Simulation summary

HISS predicts that Cl on O's site in amorphous In-Ga-Zn oxide (In:Ga:Zn = 1:1:4) (remark: a learned potential made the glass; not checked against measurements; the sites that gave a value needn't be typical) has a standard deviation over sites of the reaction energy of filling the O vacancy (from ½Cl2, charge 0 when empty and +1 when filled, Fermi level at the conduction band minimum) of 0.18 eV and a standard deviation over sites of the reaction energy of filling the O vacancy (from ½Cl2, charge +2 when empty and +1 when filled, Fermi level at the conduction band minimum) of 0.23 eV.
HSE06 (relaxed in HSE06) predicts that one Cl atom replacing one O atom in amorphous In-Ga-Zn oxide (In:Ga:Zn atomic ratio 3:2:1) (remark: a learned potential made the glass; not checked against measurements) has a standard deviation over sites of the reaction energy of filling the O vacancy (from ½Cl2, charge 0 when empty and +1 when filled, Fermi level at the conduction band minimum) of 0.69 eV and a standard deviation over sites of the reaction energy of filling the O vacancy (from ½Cl2, charge +2 when empty and +1 when filled, Fermi level at the conduction band minimum) of 0.61 eV.
HISS gives amorphous indium zinc oxide (2:1 In:Zn) with one O replaced by Cl (remark: a learned potential made the glass; not checked against measurements; the sites that gave a value needn't be typical) a standard deviation over sites of the reaction energy of filling the O vacancy (from ½Cl2, charge 0 when empty and +1 when filled, Fermi level at the conduction band minimum) of 0.38 eV.
DD-PBE0 gives N on O's site in amorphous In-Ga oxide (In:Ga = 1:2) (remark: a learned potential made the glass; not checked against measurements, and a related check on crystals missed) a standard deviation over sites of the reaction energy of filling the O vacancy (from ½N2, charge 0 when empty and -1 when filled, Fermi level at the conduction band minimum) of 0.72 eV and a standard deviation over sites of the reaction energy of filling the O vacancy (from ½N2, charge +2 when empty and -1 when filled, Fermi level at the conduction band minimum) of 0.90 eV.
r²SCAN gives a substitutional chlorine impurity (Cl_O) in low-density (5.53 g cm⁻³) amorphous InGaZnO4 (remark: a learned potential made the glass; not checked against measurements; the sites that gave a value needn't be typical) a standard deviation over sites of the reaction energy of filling the O vacancy (from ½Cl2, charge 0 when empty and +1 when filled, Fermi level at the conduction band minimum) of 0.40 eV and a standard deviation over sites of the reaction energy of filling the O vacancy (from ½Cl2, charge +2 when empty and +1 when filled, Fermi level at the conduction band minimum) of 0.64 eV.
HSE06 (relaxed in HSE06) predicts that amorphous gallium zinc oxide (1:5 Ga:Zn) with one O replaced by Cl (remark: a learned potential made the glass; not checked against measurements) has a standard deviation over sites of the reaction energy of filling the O vacancy (from ½Cl2, charge 0 when empty and +1 when filled, Fermi level at the conduction band minimum) of 0.57 eV and a standard deviation over sites of the reaction energy of filling the O vacancy (from ½Cl2, charge +2 when empty and +1 when filled, Fermi level at the conduction band minimum) of 0.60 eV.
HISS gives one N atom replacing one O atom in amorphous In-Ga-Zn oxide (In:Ga:Zn atomic ratio 1:1:2) (remark: a learned potential made the glass; not checked against measurements, and a related check on crystals missed) a standard deviation over sites of the reaction energy of filling the O vacancy (from ½N2, charge 0 when empty and -1 when filled, Fermi level at the conduction band minimum) of 0.55 eV and a standard deviation over sites of the reaction energy of filling the O vacancy (from ½N2, charge +2 when empty and -1 when filled, Fermi level at the conduction band minimum) of 0.61 eV.
HISS gives F on O's site in amorphous In-Zn oxide (In:Zn = 5:1) (remark: a learned potential made the glass; not checked against measurements; the sites that gave a value needn't be typical) a standard deviation over sites of the reaction energy of filling the O vacancy (from ½F2, charge +2 when empty and +1 when filled, Fermi level at the conduction band minimum) of 0.49 eV and a standard deviation over sites of the reaction energy of filling the O vacancy (from ½F2, charge 0 when empty and +1 when filled, Fermi level at the conduction band minimum) of 0.82 eV.